Computed values

Compound  System  Functional  Remark  Zr 3d chemical shift with respect to ZrF4 vapour (solid's binding energy from the Fermi level, vapour's from the vacuum level) [eV]
orthorhombic Hf0.5Zr0.5O2 between TiN(111) electrodes  Zr atom (bonded to 5 O at 2.17 to 2.34 Å; bonded to the added O; 2.5 Å into the orthorhombic Hf0.5Zr0.5O2 from the electrode's outer plane that the polarization points towards) at interstitial O (1.4 Å outside the electrode's outer plane that the polarization points towards) in a stack  LAK ΔSCF on r2SCAN geometries  atoms' shifts narrowly missed their lab check; one small model of the interface; the stack's own moments are left out; the oxide's binding energies are probably too high  -11.06